Calculated properties

r²SCAN+rVV10 predicts that the (001) face of Cd4S4HCl (space group No. 11) has an ionisation potential from a semi-local functional of 6.17 eV and an EA (semi-local DFT) of 4.18 eV. HSEsol gives Re2Zn4Te5O26 (space group No. 147) a magnetic moment per atom of 0.00 μB/atom. r²SCAN predicts that ReCaO4 (space group No. 141) has a volume of 14.9 A^3/atom. r²SCAN predicts that the (010) face of Al3Au2AgTi3 (space group No. 63) has a surface energy γ of 1.40 J m⁻². HSE predicts that Ag2Al2SeS3 (space group C2) has a magnetic moment per atom of 0.00 μB/atom. r²SCAN+rVV10 gives the (0001) face of BiLiO3 (space group No. 148) (atoms: as cut) an ionisation potential from a semi-local functional of 6.09 eV and an EA (semi-local DFT) of 4.37 eV. r²SCAN predicts that AuPtBaCs (space group No. 59) has a theoretical minimum direct energy gap of 0.21 eV and a theoretical SOC-corrected band gap of 0.12 eV. DD-RSH-CAM gives PbBa2B6O12 (space group No. 148) a theoretical DD-RSH-CAM band gap of 7.07 eV. r²SCAN gives ordered Hf0.5Zr0.5F4 (space group No. 5) a K_0 of 145 GPa. r²SCAN gives the (001) surface of CsAg2Se2 (space group I4/mmm) (slab: large) a r²SCAN adsorption energy of COOH of -1.08 eV. r²SCAN+rVV10 predicts that ordered Hg0.75Zn0.25F (space group No. 14) has a K_0 of 49 GPa. the study of doping limits (r²SCAN, against HSE06's band edges) gives monoclinic ZrLi2O3 a p-type pinning level E_pin − E_VBM of 1.74 eV and a depth of the n-type pinning level below the bottom of the conduction band of 0.37 eV. r²SCAN gives a neutral vacancy on the iron sublattice in Pt2NiFe (space group No. 123) a change in net magnetic moment per vacancy of -3.82 Bohr magnetons. B3LYP predicts that AuRh15B16O48 (space group No. 2) has a magnetic moment per atom of 0.00 μB/atom. r²SCAN+rVV10 gives GaCsTe2 (space group No. 140) a K_0 of 21 GPa. GGA-PBEsol predicts that Cs2AuTl2In4 (space group I4/mmm) has a volume of 32.7 A^3/atom. the RPA on the rivals' mixture (on r²SCAN's orbitals) gives ScHf3C4 (space group Pm-3m) an E_RPA(compound) − E_RPA(competing phases) of 45 meV atom⁻¹. r²SCAN predicts that AuIr7Co (space group No. 164) has a Wulff-averaged surface energy of 1.29 J m⁻², a Wulff area ratio A_{hkl}/A_total for the dominant form of 60 %, a flatness of the equilibrium crystal habit of 3.06, an elongation of the Wulff shape of 1, a Wulff shape sphericity Ψ of 0.71 and an E_f of a 5 nm nanoparticle of 0.246 eV per atom. r²SCAN+rVV10 gives AcO (space group No. 164) a density ρ of 7.62 g/cm³, a cohesive energy per atom of 6.31 eV per atom and a total DOS at the Fermi energy of 0.185 per eV per atom. the study of a defect (r²SCAN, against HSE06's band edges) predicts that a substitutional arsenic impurity at the selenium site in K2Se (space group No. 62) has a mid-gap defect formation energy in the most favourable chemical-potential limit of 0.73 eV. r²SCAN gives ordered W0.5Mo0.5Si2 (space group No. 123) a volume of 13.4 A^3/atom. r²SCAN gives VTi3LaN5 (space group No. 59) (ISPIN = 1) a density ρ of 6.17 g/cm³, a cohesive energy per atom of 6.32 eV per atom and a total DOS at the Fermi energy of 0.416 per eV per atom. HSE gives Tl3LuInAlCl18 (space group P21212) a theoretical minimum direct energy gap of 2.55 eV and a theoretical SOC-corrected band gap of 2.49 eV. r²SCAN+rVV10 predicts that SnCuNaTe2 (space group No. 62) has a density ρ of 5.83 g/cm³ and a cohesive energy per atom of 3.15 eV per atom.